[Stillinger-Weber (force field)] Cd₂ZnSeTe₂ [I4̄m2]: bulk modulus = 49 GPa
[DFT (r2SCAN)] Ti₅Re₃ intermetallic [Pmm2]: bulk modulus = 182 GPa